We ran r2SCAN meta-GGA on substitutional P at the Σ5(210)[001] symmetric tilt grain boundary in fcc Cu (P boundary coverage Γ = 1/(0.14 nm²), extension normal to the boundary at 0 K with the in-plane lattice clamped, bicrystal with 30 sites, least width 3.6 Å and 12 Å between adjacent boundaries, its length with clean boundaries defining zero strain) and found that its d(Cu–Cu) of the most-stretched pair at the stress maximum is 3.19 angstrom, its largest inscribed-sphere radius at maximum stress, to the nearest nucleus is 2.0 angstrom and its peak sideways sliding between neighbouring atoms at σ_max is 0.2 angstrom.